KCu2SeS (I4mm, no. 107) / r2SCAN / formation energy -0.7 eV per atom
C8H8CuN6O4 (P21/c) / r2SCAN+rVV10 / average QTAIM charge of Cu 1.12 e / average QTAIM charge of C 0.86 e / average QTAIM charge of O -0.85 e / average QTAIM charge of N -0.99 e / average QTAIM charge of H 0.17 e
Sr2PtP3 (Fmmm, no. 69) / r2SCAN / formation energy -1.0 eV per atom
Y2PdCu3Ge4 (P-4m2, no. 115) / r2SCAN / Y-4d N(E_F) per eV per Y atom 0.46 / Pd-4d N(E_F) per eV per Pd atom 0.28 / Cu-3d N(E_F) per eV per Cu atom 0.11 / Ge-4s N(E_F) per eV per Ge atom 0.045 / Ge-4p N(E_F) per eV per Ge atom 0.30
SrPdAgGa2 (P4/nmm, no. 129) / r2SCAN / (ρλ)_max (worst transport axis) 26.9 ×10⁻¹⁶ Ω m²
La6Pd2Al (Immm, no. 71) / r2SCAN / La 5d orbital occupancy per atom 2.2 / centroid of the occupied La 5d PDOS (E_F = 0) -1.48 eV / La 4f orbital occupancy per atom 0.1 / centroid of the occupied La 4f PDOS (E_F = 0) -1.51 eV / Pd 4d orbital occupancy per atom 9.1 / centroid of the occupied Pd 4d PDOS (E_F = 0) -3.70 eV
Mg2PoS (I-42d, no. 122) / r2SCAN+rVV10 / atomic volume 29 A^3/atom
Rb3KMo2O8 (P-3m1, no. 164) / r2SCAN / Rb 4p orbital occupancy per atom 6.0 / barycentre of the filled part of the Rb 4p band referenced to the valence band edge E_v -8.43 eV / K 3p orbital occupancy per atom 6.0 / barycentre of the filled part of the K 3p band referenced to the valence band edge E_v -10.44 eV / Mo 4d orbital occupancy per atom 3.5 / barycentre of the filled part of the Mo 4d band referenced to the valence band edge E_v -2.91 eV
LaPt5Sb (R-3, no. 148) / r2SCAN / g(E_F) 0.41 per eV per atom
NbSBr3 (C2/c) / r2SCAN+rVV10 / distance to the convex hull 21 meV atom⁻¹ / cohesive energy per atom 3.88 eV per atom / mass density 4.39 g/cm³
K2NaPaBr8 (P2/m, no. 10) / r2SCAN+rVV10 shifted to the HSE06 gap / computed excess of the optical onset over the energy gap 0.27 eV / lowest photon energy with direct absorption coefficient α_dir ≥ 10 μm⁻¹ 3.87 eV / direct optical absorption coefficient α at λ = 589 nm 0.00 per μm / ideal solar cell efficiency for a 0.5 μm thick absorber with direct absorption only 9.1 %
Am2BN2I (P2_1/m, no. 11) / r2SCAN / average QTAIM charge of Am 1.48 e / average QTAIM charge of B 2.10 e / average QTAIM charge of N -2.13 e / average QTAIM charge of I -0.81 e
Cs2NaInI6 (Fm-3m, no. 225) / r2SCAN+rVV10 / Cs 5p orbital occupancy per atom 6.0 / barycentre of the filled part of the Cs 5p band referenced to the valence band edge E_v -7.46 eV / In 5s orbital occupancy per atom 1.0 / barycentre of the filled part of the In 5s band referenced to the valence band edge E_v -5.81 eV / In 5p orbital occupancy per atom 1.7 / I 5p orbital occupancy per atom 5.5
La5PdTe4 (I4/mmm, no. 139) / r2SCAN+rVV10 / La-5d N(E_F) per eV per La atom 1.05 / La-4f N(E_F) per eV per La atom 0.14 / Pd-4d N(E_F) per eV per Pd atom 0.18 / Te-5s N(E_F) per eV per Te atom 0.003 / Te-5p N(E_F) per eV per Te atom 0.055
Y6InSi2Se3 (C2/m, no. 12) / r2SCAN+rVV10 / absorptive part of the interband relative permittivity at 0.5 eV 35 / absorptive part of the interband relative permittivity at 0.75 eV 24 / absorptive part of the interband relative permittivity at 1 eV 21 / absorptive part of the interband relative permittivity at 1.25 eV 17 / absorptive part of the interband relative permittivity at 1.5 eV 12 / absorptive part of the interband relative permittivity at 2 eV 11
Ca4GeSb (P4/mmm, no. 123) / r2SCAN / g(E_F) 0.45 per eV per atom